compound; system; functional; remark; result
clean (001) surface of C54-type TiSi2; "tetrakis(dimethylamido)hafnium adsorbed on a full inhibitor layer of trimethoxy(propyl)silane (bound by Si(nPr)(OMe)3 → SiC5H13O2* + CH3O*; 1.3 per nm²), at a gas pressure of 10 Pa, in a 1.57 nm² simulation cell"; transition-state theory on rev-vdW-DF2//r2SCAN+rVV10; "not checked against measurements; the slab has a lower form; with estimated vibrations"; log10(equilibrium coverage) of the molecularly adsorbed species at 250 °C, as a fraction of sites and with reactions neglected -9.6
amorphous Al2O3 with 7.2 OH per nm²; "H2 adsorbed on a full inhibitor layer of bis(dimethylamino)dimethylsilane (bound by SiMe2(NMe2)2 + H* → SiC4H12N* + C2H7N; 1.8 per nm²), 1.11 nm² cell, gas at 10 Pa"; transition-state theory on rev-vdW-DF2//r2SCAN+rVV10; "r2SCAN+rVV10 missed its lab check on layers' densities and losses; one patch of a glass that a learned potential made; the slab has a lower form"; log10(equilibrium coverage) of the molecularly adsorbed species at 250 °C, as a fraction of sites and with reactions neglected -9.2
dimerized Si(100)-(2×1) surface saturated with one H atom per dimer atom; "tricarbonyl(trimethylenemethane)ruthenium adsorbed on a full inhibitor layer of butylphosphonic acid (bound by BuPO3H2 + H* → PC4H10O3* + H2; 5.1 per nm²), at a gas pressure of 10 Pa, in a 1.18 nm² simulation cell"; transition-state theory on optB88-vdW//r2SCAN+rVV10; "not checked against measurements; with estimated vibrations"; log10(equilibrium coverage) of the molecularly adsorbed species at 250 °C, as a fraction of sites and with reactions neglected -7.5
OH-terminated amorphous HfO2 (6.7 OH nm⁻²); "dichlorobis(cyclopentadienyl)hafnium adsorbed on a full inhibitor layer of acetylacetone (enol) (bound by Hacac + OH* → C5H7O2* + H2O; 3.3 per nm²), at a gas pressure of 10 Pa, in a 1.19 nm² simulation cell"; transition-state theory on ωB97M-V//r2SCAN+rVV10; "not checked against measurements; one patch of a glass that a learned potential made; with estimated vibrations"; log10(equilibrium coverage) of the molecularly adsorbed species at 250 °C, as a fraction of sites and with reactions neglected -6.8
amorphous Si3N4 with surface densities of 4.3 NH2 and 4.3 NH per nm²; "MoO2Br2 adsorbed on a full inhibitor layer of acetic acid (bound by AcOH + NH2* → C2H3O2* + NH3; 4.3 per nm²), at a gas pressure of 10 Pa, in a 1.16 nm² simulation cell"; transition-state theory on rev-vdW-DF2//r2SCAN+rVV10; "not checked against measurements; one patch of a glass that a learned potential made; the slab has a lower form; with estimated vibrations"; log10(equilibrium coverage) of the molecularly adsorbed species at 400 °C, as a fraction of sites and with reactions neglected -8.0
clean tungsten (110) surface; "Mo(CO)6 adsorbed on a full inhibitor layer of hexafluoroacetylacetone (enol) (bound by Hhfac → C5HO2F6* + ½ H2; 2.0 per nm²), less one molecule per cell,, at a gas pressure of 10 Pa, in a 1.48 nm² simulation cell"; transition-state theory on rev-vdW-DF2//r2SCAN+rVV10; "not checked against measurements; with estimated vibrations"; log10(equilibrium coverage) of the molecularly adsorbed species at 250 °C, as a fraction of sites and with reactions neglected 0.0
Cu2O(100) with 5.6 bridging OH/nm² (model of native copper oxide); "tricarbonyl(trimethylenemethane)ruthenium adsorbed on a full inhibitor layer of (dimethylamino)trimethylsilane (bound by SiMe3(NMe2) + H* → SiC3H9* + C2H7N; 2.8 per nm²), less one molecule per cell,, at a gas pressure of 10 Pa, in a 1.43 nm² simulation cell"; transition-state theory on optB88-vdW//r2SCAN+rVV10; "not checked against measurements; with estimated vibrations"; log10(equilibrium coverage) of the molecularly adsorbed species at 250 °C, as a fraction of sites and with reactions neglected -5.9
clean cobalt (0001) surface; "tetrakis(dimethylamido)hafnium adsorbed on a full inhibitor layer of aniline (bound by aniline → C6H6N* + ½ H2; 2.0 per nm²), less one molecule per cell,, at a gas pressure of 10 Pa, in a 1.47 nm² simulation cell"; transition-state theory on r2SCAN+rVV10; "not checked against measurements; it binds more strongly between the inhibitors; rates may be too high at low temperature; with estimated vibrations"; log10(equilibrium coverage) of the molecularly adsorbed species at 250 °C, as a fraction of sites and with reactions neglected -4.0